Computed values

Q: What does r²SCAN give for LiPtBa4 (#12)?
A: The heat of formation is -0.29 eV per atom.

Q: What does HSE06 give for KHF2 (#166)?
A: The heat of formation is -2.37 eV per atom.
In the lab, KHF2 (I4/mcm) shows a formation enthalpy of -927.7 kJ/mol (298.15 K).

Q: What does PET-OMat-S (machine-learned potential) give for Ru8Mo (#139)?
A: The heat of formation is 0.10 eV per atom.

Task: estimate the MS-PBEl result for Ru3Ti (#221).
Answer: heat of formation -0.20 eV per atom

Q: What does HSE06 give for PtHfMoS6 (P3m1) (remark: doubtful: it includes the strain energy of another functional's geometry)?
A: The heat of formation is -0.84 eV per atom.

Q: What does r²SCAN give for In8AlGaP6Sb4 (C2)?
A: The heat of formation is -0.29 eV per atom.

Task: estimate the PBEsol result for PbHgS (#156) (remark: doubtful: it includes the strain energy of another functional's geometry).
Answer: heat of formation -0.24 eV per atom

Task: estimate the LDA result for NbCsCl3 (#194) (remark: doubtful: it includes the strain energy of another functional's geometry).
Answer: heat of formation -1.60 eV per atom